Computed values

bare Cu(111) surface, reaction Ru(chd)(CO)3 → Ru(CO)3* + chd* (Ru(chd)(CO)3 = tricarbonyl(1,3-cyclohexadiene)ruthenium) at a full inhibitor layer of butanethiol (bound by BuSH → C4H9S* + ½ H2; 6.1 per nm²), 1.48 nm² cell, gas at 10 Pa; transition-state theory on optB88-vdW//r2SCAN+rVV10 (remark: not checked against measurements; a surface atom is drawn up, over an unknown barrier; from a constrained structure, not a true saddle; its electronic state is in doubt; the top may be a constrained point on the way into the layer; with estimated vibrations); activation energy for reaction out of the adsorbed state from the Arrhenius equation at 250 °C 3.36 eV; log10 of the forward rate constant from the adsorbed state (s⁻¹) at 250 °C -19.8; log10 of the reactive uptake coefficient at 250 °C -33.9